Sn6Se2Te3S (C2) by PET-MAD-S 1.6 (machine-learned potential) (remark: doubtful: the cell and its end members may not have kept one structure) => energy relative to the composition-weighted average of Sn3SeTe2 and Sn3SeS2 in their Immm forms 7.130 meV/atom